Calculated properties

formula & space group & system & method & remark & result \\
\hline
YLu3Al4 & Im-3m & - & r2SCAN+SOC & - & formation enthalpy -0.4 eV/atom \\
Au & R-3m & - & WC & doubtful & mean magnitude of the group velocity on the Fermi surface 12.45 10⁵ m/s \\
BaLaN & P4/nmm & - & GGA-PBEsol & doubtful: the cell is unstable against strain in DFT & C11 44.24 GPa; C12 60.04 GPa; C13 9.18 GPa; C33 23.33 GPa; C44 13.21 GPa \\
Tl2FBr & R-3m & - & GGA-PBEsol & - & incompressibility 29 GPa \\
LaYO2Te & I4mm & - & GGA-PBEsol & - & static dielectric constant ε0 22 \\
GeSiC & Imm2 & -1.5% uniaxial strain along [100] & optB88-vdW & - & volume 15 Å^3/atom \\
ScPt2Al3 & P6/mmm & - & GGA-PBEsol & - & ρλ figure of merit for basal-plane transport 14.76 10⁻¹⁶ Ω m²; ρ0λ along c 12.59 10⁻¹⁶ Ω m²; νH 0.283; longitudinal wave speed cL in a polycrystal 5.289 km/s; vt (polycrystal) 2.909 km/s; elastic-constant Debye temperature TD 379.8 K \\
CaSnP2O8 & C2/m & - & TPSSh & - & calculated bandgap 4.9 eV \\